DFT results

At the HSE level, Al substituting for Ga in In3Ga2N5 (I-4m2) (1 in 10) shows a calculated widest gap near the Fermi level of 1.196 eV and a calculated gap between filled and empty levels of 1.196 eV.

At the AM05 level, a neutral Hg-on-Se antisite defect (HgSe) (next to 3 Cd and 1 Hg) in PbCd2Hg2Se5 (P1) (30 atoms/cell) shows a calculated widest gap near the Fermi level of 0.835 eV and a calculated gap between filled and empty levels of 0.835 eV.